With PBEsol, we obtain for Ni₄PdMn (F4̄3m) a total magnetic moment per atom of 0.9 μB per atom.
With HSE06, we obtain for LiNbO3-type zinc metastannate (R3c) (+2.25% strain along [0001], no Poisson relaxation) a calculated band-gap energy of 2.9 eV. Measurements on unstrained ZnSnO3 (R3c) find a band gap of 3.4 eV.